compound, symmetry, system, method, quasiparticle weight Z at the Fermi level by G0W0 from PBEsol, narrowing of the bands at the Fermi level by G0W0 from PBEsol [%], occupied bandwidth by G0W0 from PBEsol [eV]
Sc2Co, "I4/mcm, #140", start: PBEsol, G0W0 from PBEsol, 0.64, 3, 6.56